Formula  Symmetry  System  experiment  Functional  Formation enthalpy [eV per atom]
lithium manganese germanide LiMnGe  P21/m  -  -  DFT (r2SCAN)  -0.26
bromellite (BeO)  -  -  formation enthalpy = -145.4 kcal/mol (α, 298 K)  BEEF-vdW  -2.75
copper palladium oxide CuPdO2  I4122  -  -  DFT (r2SCAN)  -0.71
L21 Ni2VGa  -  -  -  r²SCAN+rVV10  -0.31
Ta2CS2  P3m1  -  -  r²SCAN+rVV10  -1.09
Co2Be3  P-3m1  no spin  -  DFT (r2SCAN)  0.22
LiBO2  P212121  -  LiBO2 (P21/c): formation enthalpy = -246.7 kcal/mol, or -2.674 eV/atom (298 K)  DFT (r2SCAN)  -2.54
Li2CdGeO4  Pmn21  -  -  DFT (r2SCAN)  -1.94
Co2AsO6  C2/m  -  -  DFT (r2SCAN)  -1.19
KMgBi  P4/nmm  -  -  r²SCAN+rVV10  -0.62
LaEuAlO4  I4mm  -  -  DFT (r2SCAN)  -3.44
cesium tungsten fluoride CsWF4  P4/mmm  -  -  r²SCAN+U  -2.71
intermetallic GdZrIr4  F-43m  -  -  DFT (r2SCAN)  -0.75
CuNiCl3  Cmcm  -  -  DFT (PBE)  -0.50
yttrium vanadium boride YV2B6  Immm  -  -  DFT (PBE)  -0.69
Zr2TiAl3Si4  Cmmm  -  -  DFT (PBE)  -0.56
lanthanum palladium germanide LaPd2Ge2  P4/nmm  ISPIN = 1  -  DFT (r2SCAN)  -0.88
FeNbBr6  P1  -  -  r²SCAN+U  -0.96
Cd3SbI3  Pmm2  -  -  r²SCAN+rVV10  -0.45
AgGa3SiSe2  R3m  -  -  DFT (PBE)  -0.16
vanadium beryllium germanide VBeGe  Pnma  -  -  DFT (PBE)  -0.14
CoCrAsO6  P42nm  -  -  DFT (PBE)  -1.33
yttrium magnesium germanide Y2MgGe2  P4/mbm  -  -  DFT (r2SCAN)  -0.88
K2Mg(CO3)(HCO3)2·H2O  P1  -  -  PBE0  -1.60
potassium indium fluoride KIn2F7  Cmmm  -  -  DFT (r2SCAN)  -2.87
La3SbSe3  R3c  -  -  DFT (PBEsol)  -1.84
tantalum iron boride Ta2FeB2  P4/mbm  -  -  DFT (PBE)  -0.69
intermetallic Ti2Ta  P6/mmm  -  -  DFT (r2SCAN)  0.05
strontium manganese oxide SrMnO2  Pmmn  -  -  r²SCAN+U  -2.49
CdPbPo2  P3m1  -  -  r²SCAN+rVV10  -0.28
hafnium niobium nitride HfNbN2  P4/mmm  ISPIN = 1  -  DFT (r2SCAN)  -1.50
Mn4O3(AsO4)2  P-1  -  -  r²SCAN+U+rVV10  -1.76